Calculated properties

Calculations on the (010) BPt2 surface (No. 58) (d_slab = 5.6 Å) with vdW-DF3-opt1 yield a calculated band-gap energy of 0.00 eV.

Calculations on the (100) surface of GaAl4PAs4 (Imm2) (8.0 Å film) with HSE yield a CBM depth below vacuum of 3.97 eV.